DFT (r2SCAN) run on O4 Pt1 Rh1 in Cmmm finished: magnetic polarization J = 0.16 T, degree of spin polarisation at the Fermi energy = -51 %
DFT (r2SCAN) run on C3 Cr1 La2 Mo1 in Cm finished: average QTAIM charge of La = 1.42 e, average QTAIM charge of Mo = 0.99 e, average QTAIM charge of Cr = 1.08 e, average QTAIM charge of C = -1.63 e
r2SCAN+rVV10 shifted to the HSE06 gap run on Br6 Gd1 Rb3 in C2 finished: static refractive index n(0) = 1.58, high-frequency dielectric constant ε∞ = 2.49, refractive index at 589 nm = 1.60, double refraction at long wavelengths = 0.010, birefringence at a wavelength of 589 nm = 0.011, νd = 44
DFT (r2SCAN) run on Hf2 Ni1 Si2 in C2/m finished: interband ε2 averaged over 800–2500 nm = 28
hybrid DFT (HSE06) run on As6 Ca5 Sn2 in Pbam finished: calculated min. direct gap = 0.90 eV, calculated band gap with SOC = 0.79 eV, calculated spin-orbit-corrected direct band-gap energy = 0.83 eV
DFT (r2SCAN) run on Ca1 Co6 Y12 in Im-3 finished: formation energy per atom = 0.0 eV per atom
r2SCAN+rVV10 run on Hf1 I8 K2 Rb1 in P2/m finished: N(EF) with SOC = 0.08 per eV per atom
DFT (r2SCAN) run on In1 Sc2 Y1 in P4/mmm finished: spectral reflectance R(λ) at 450 nm = 37 %, spectral reflectance R(λ) at 550 nm = 51 %, spectral reflectance R(λ) at 633 nm = 60 %, spectral reflectance R(λ) at 650 nm = 61 %
DFT (r2SCAN) run on Ca2SnS4 in Pbam finished: n(Sn 5s) per atom summed over filled states = 1.2, DOS-weighted average of E − E_VBM over occupied Sn 5s states = -7.43 eV, n(Sn 5p) per atom summed over filled states = 2.0, n(S 3p) per atom summed over filled states = 5.0, DOS-weighted average of E − E_VBM over occupied S 3p states = -1.65 eV
DFT (r2SCAN) run on Ag7 Au3 Zn1 in P3m1 finished: ρλ along the worst axis = 16.5 ×10⁻¹⁶ Ω m²
r2SCAN+rVV10 run on Br1 Cs2 Cu1 I3 in Immm finished: N(EF) with SOC = 0.36 per eV per atom
r2SCAN+U shifted to the HSE06 gap run on Y4CoCr3O12 in P-1 finished: direct absorption onset at α = 1 μm⁻¹ = 3.49 eV, calculated onset energy in excess of the band gap Eg = 0.33 eV, direct absorption onset at α = 10 μm⁻¹ = 3.74 eV, α at 589 nm (direct transitions only) = 0.00 per μm, limiting efficiency of a 0.5-micrometre-thick solar cell based on the direct absorption spectrum = 1.4 %